First-principles data

* Ca4NAsTe (space group #63): DFT (PBEsol) (remark: without LO-TO splitting) highest-frequency Γ mode without LO–TO splitting 485 cm⁻¹
* Sb2S2Se (space group #166), at 2 GPa: r2SCAN+D3(BJ) (remark: without LO-TO splitting) highest-frequency Γ mode without LO–TO splitting 293 cm⁻¹
* NaCl-type SnAs, at 3 GPa: PET-OMAD-S (machine-learned potential) (remark: without LO-TO splitting) highest-frequency Γ mode without LO–TO splitting 113 cm⁻¹
* Al2Mg6Ba (space group #123): PET-OMat-S (machine-learned potential) (remark: without LO-TO splitting) highest-frequency Γ mode without LO–TO splitting 287 cm⁻¹
* WTl2O4 (space group #121): r2SCAN meta-GGA (remark: without LO-TO splitting) highest-frequency Γ mode without LO–TO splitting 925 cm⁻¹
* ZnAg2Au (space group #123): HSE06 hybrid DFT (remark: without LO-TO splitting) highest-frequency Γ mode without LO–TO splitting 168 cm⁻¹
* CrTaC (space group #156), -0.75% biaxial strain parallel to (11-20): DFT (PBEsol) (remark: without LO-TO splitting) highest-frequency Γ mode without LO–TO splitting 700 cm⁻¹
* CaSrBr2 (space group #166), uniaxial strain ∥ [1-100]: +3%, transverse dimensions constant: r2SCAN meta-GGA (remark: without LO-TO splitting) highest-frequency Γ mode without LO–TO splitting 147 cm⁻¹
* InAl2As3 (space group I-4m2): DFT (PBEsol) (remark: without LO-TO splitting) highest-frequency Γ mode without LO–TO splitting 367 cm⁻¹
* Ru4AlTa (space group #216): DFT (PBEsol) (remark: without LO-TO splitting) highest-frequency Γ mode without LO–TO splitting 362 cm⁻¹
* IrSF (space group P3m1), at 4 GPa: rVV10 (remark: without LO-TO splitting) highest-frequency Γ mode without LO–TO splitting 455 cm⁻¹
* wolframite-type TaGaO4, (001) plane strained biaxially by +2.4%, remaining dimensions unchanged: B3LYP (remark: without LO-TO splitting) highest-frequency Γ mode without LO–TO splitting 783 cm⁻¹